First-principles data

Q: What does r2SCAN give for RuSi (space group Pm-3m) (in biaxial tension in (110), equal strains in the plane, free along its normal) (remark: run without spin, though a magnetic state lies lower at the highest stress)?
A: The in-plane Cauchy stress (σ$_{1}$ + σ$_{2}$)/2 under 0.8% biaxial strain is 3.20 GPa, the in-plane Cauchy stress (σ$_{1}$ + σ$_{2}$)/2 under 2% biaxial strain is 7.79 GPa and the in-plane Cauchy stress (σ$_{1}$ + σ$_{2}$)/2 under 4% biaxial strain is 14.4 GPa.

Q: What does rev-vdW-DF2 give for the reaction Ni(tmeda)(CH3)Cl* → Ni(tmeda)Cl* + CH3* on Al-terminated NiAl(100) (tmeda: tetramethylethylenediamine) (remark: this method missed its lab check; a bond is so stretched that an adsorbate may be little more than its pieces; the saddle has no imaginary mode on a rigid slab)?
A: The intrinsic activation energy of the surface step, from the adsorbed reactant is 0.32 eV.

Q: What does HSE06 on r2SCAN geometries give for an O atom (bonded to 3 In and 1 Zn; 2.94 Å from the defect) at interstitial H (charge +1; as a hydroxyl; nearest metals In at 2.6 Å, In at 2.8 Å, In at 2.9 Å, In at 2.9 Å and In at 3.1 Å) in a-InZnO (In:Zn = 5:1) (remark: such values missed their lab check; a learned potential made the glass)?
A: The ¹⁷O quadrupolar coupling constant C_Q is 3.12 MHz.

Task: estimate the G0W0@ωB97X-D3(BJ)//ωB97X-D3(BJ) result for gaseous AlCl3(NCMe) (name: (acetonitrile)trichloroaluminium) (remark: not checked against measurements).
Answer: ionization energy of occupied level 2, counted from the highest, degenerate levels grouped 11.2 eV, ionization energy of occupied level 3, counted from the highest, degenerate levels grouped 11.6 eV, ionization energy of occupied level 4, counted from the highest, degenerate levels grouped 12.8 eV, ionization energy of occupied level 5, counted from the highest, degenerate levels grouped 14.1 eV, ionization energy of occupied level 6, counted from the highest, degenerate levels grouped 15.0 eV and ionization energy of occupied level 7, counted from the highest, degenerate levels grouped 17.9 eV

Q: What does r2SCAN give for an O atom (bonded to 1 In and 3 Ga; 2.62 Å from the defect) at an O vacancy holding two H (charge 0; as two H on metals; the missing O was bonded to 3 Ga; nearest metals Ga at 1.9 Å, Ga at 2.3 Å, Ga at 2.4 Å, Ga at 2.9 Å and Ga at 3.0 Å) in a-InGaO (In:Ga = 1:2) (remark: such values missed their lab check; a learned potential made the glass)?
A: The ¹⁷O quadrupolar coupling constant C_Q is 3.16 MHz and the quadrupolar asymmetry is 0.52.

Task: estimate the rev-vdW-DF2 result for the band of the O-H stretch of OH bonded to Ga and In (one mode per cell) at the reacting site before the step O-H* + Si(OEt)4 → O-Si(OEt)3* + EtOH on amorphous InGaZnO4 with 6.9 OH per nm² (1.2 nm² cell) (remark: one small patch, and a learned potential made the glass).
Answer: average interatomic distance in the bonds that stretch 0.975 Å

Q: What does r2SCAN+rVV10 give for a freestanding (001)-oriented Hf$_{0.5}$Zr$_{0.5}$O$_{2}$ thin film 8 cation layers thick, cut from the ferroelectric orthorhombic Pca2_1 phase (polar axis: c, cation order: alternating Hf/Zr planes, H$_{2}$O uptake per face: 2 per 26 Å² cell, face labels: by as-cut polarization) (remark: this method missed its lab check; the film left that phase as it relaxed, and what it became depends on the search; rough, as the bare film leaves this phase)?
A: The adsorption energy per H$_{2}$O relative to the bare film (negative if favorable) is -1.573 eV.

Task: estimate the ωB97M-V/C-PCM//B3LYP-D4 result for the wet-etch step in which aqueous H$_{2}$PO$_{4}$⁻ breaks the Si-O bond of the SiO$_{2}$ cluster model Si(OSiH$_{3}$)(OH)$_{2}$-OH (3 added explicit waters, c(etchant) = 1 mol/L, along the associative path) (remark: this method missed its lab check).
Answer: ΔG$_{PC}$ relative to isolated reactants (T = 25 °C) -6.4 kJ/mol

Task: estimate the r2SCAN with semicore states result for a Zn atom (bonded to 4 O at 1.96 to 2.03 Å) in a-InZnO (In:Zn = 1:5) (no defects, quench #4) (remark: such values missed their lab check; a learned potential made the glass).
Answer: ⁶⁷Zn quadrupole coupling C_Q (eQV_zz/h) -20.8 MHz

Q: What does r2SCAN+rVV10 on rev-vdW-DF2 geometries give for an ordered monolayer of the phosphonic acid C12H11O3P (R-PO(OH)2 → RPO3H* + ½ H2, R = biphenyl-4-yl) on adsorbate-free Ta(110) surface (3.72 molecules per square nanometre, with 2 in the computational cell) (remark: not checked against measurements)?
A: The energy change per molecule on reaction of the gas with the uncoated surface (negative if energy is released) is -3.89 eV and the work function of the bare surface is 5.01 eV.

Task: estimate the RPBE ΔSCF on r2SCAN+rVV10 geometries result for a C atom (in C2H5; bonded to 3 H and C, and to Co of the surface) of the adsorbed product of the step ZnEt* → Zn* + Et* (earlier: ZnEt2 dissociates at its bond to Et) on bare Co(0001) slab (adsorbed at a surface density of 1.19 × 10¹⁴ per cm²) (remark: not checked against measurements; the product may have lower forms).
Answer: ΔBE (C 1s, adsorbate-free surface WF added) vs. C bonded to 3 H and C in DEZn gas -0.75 eV

Task: estimate the r2SCAN-D4//ωB97X-D3(BJ) result for the gas-phase protolysis NiCp(NO) + HI → NiI(NO) + CpH (remark: the same calculation in ωB97M-V missed its lab check on transition metals' reaction enthalpies; spin-contaminated).
Answer: enthalpy of reaction at 298 K 47.5 kJ/mol